Computed values

When SrBr₂·H₂O (Pnma) is calculated with DFT (r2SCAN), the O 2p orbital occupancy per atom is 5.0, the oxygen 2p band centre (filled states only, valence band top at zero) is -5.06 eV, the H 1s orbital occupancy per atom is 0.4, the hydrogen 1s band centre (filled states only, valence band top at zero) is -7.67 eV, the Br 4p orbital occupancy per atom is 5.7 and the bromine 4p band centre (filled states only, valence band top at zero) is -1.08 eV.

When HfNb₂Ru₅B₂ (Cmmm) is calculated with DFT (r2SCAN), the Hf 5d orbital occupancy per atom is 2.8, the centroid of the occupied Hf 5d PDOS (EF = 0) is -2.90 eV, the Nb 4d orbital occupancy per atom is 4.0, the centroid of the occupied Nb 4d PDOS (EF = 0) is -3.02 eV, the Ru 4d orbital occupancy per atom is 7.2 and the centroid of the occupied Ru 4d PDOS (EF = 0) is -3.06 eV.